Computed values

GGA-PBEsol gives the D019 PtCo$_3$(0001) surface (8.2 Å film) a magnetization M of 1.45 μB per atom.

GGA-PBEsol predicts that PtPdCo$_6$Ti$_8$ (P2/m, #10) (remark: doubtful) has a magnetization M of 0.15 μB per atom.

HSE predicts that the (100) surface of KNa2CrO4 (I-42m) (11.5 Å film) has a magnetization M of 0.12 μB per atom.

BLYP gives TiCu2F8 (P-3m1) a magnetization M of 0.08 μB per atom.

LDA gives the Co$_3$Fe$_2$(0001) surface (R-3m, #166) (8.1 Å film) a magnetization M of 2.06 μB per atom.

GGA-PBEsol gives the Ni$_2$PtCo(100) surface (I-4m2, #119) (5.4 Å film) a magnetization M of 0.96 μB per atom.

AM05 gives the (11-20) surface of FeCoPt (P-6m2) (10.2 Å film) a magnetization M of 1.69 μB per atom.

r²SCAN predicts that Co2Pt5Ni3 (C2/m) has a magnetization M of 0.89 μB per atom.

HSE gives a (110)-oriented slab of Cu$_2$MnRb$_2$Te$_4$ (about 8 Å thick (on the ordered crystal's own axes), with Se for the outermost Te) a magnetization M of 0.33 μB per atom.

TASK gives GaPdPr (Pnma, #62) a magnetization M of 0.79 μB per atom.

GGA-PBEsol predicts that NiAgK$_2$Br$_6$ (R-3, #148) has a magnetization M of 0.08 μB per atom.

LDA predicts that Ni$_5$Pt (P4/mmm, #123) has a magnetization M of 0.55 μB per atom.